r2SCAN+rVV10 predicts that a Ti atom (bonded to 4 I, and to 2 Si and 2 Ti of the surface) of intact adsorbed TiI4 on bare C54-TiSi2(001) (coverage 0.64 per nm²) (remark: the thin slab distorts; the surface is metastable, as it has a lower form; partly dissociated, with a bond stretched by over 18%) has a shortest Ti–I bond of 2.73 Å, a d_max(Ti–I) of 3.06 Å, a d(Ti–Si_surf) of 2.49 Å, a length of the Ti–Ti bond to the surface of 3.15 Å and a perpendicular height above the outermost heavy atom of the adsorbate-free substrate of 2.1 Å.